Computed values

Formula, Space group, Method, Remark, Result
rhombohedral Li3Ag3Sn(11-20) slab, R3m, r²SCAN+rVV10, -, WF 4.04 eV
orthorhombic Ni2Ge(010) slab, Pnma, "RPA, on RPBE's structures", -, E_ads^RPA(CO) -1.06 eV
hexagonal Sc2BiSe(10-10) slab, P-6m2, r2SCAN, "on the Bi side of (10−10), N next to Sc, H to Bi and Sc", "DFT-r2SCAN reaction barrier for NH3 dissociation from the adsorbed molecular precursor 0.79 eV; r2SCAN transition-state energy for NH3 dissociation -0.567 eV; E_ads(dissociated NH3, adjacent fragments, r2SCAN) -1.50 eV"
cubic Y15PdAu16, Fm-3m, r2SCAN, -, G 26 GPa; Young's modulus E 71 GPa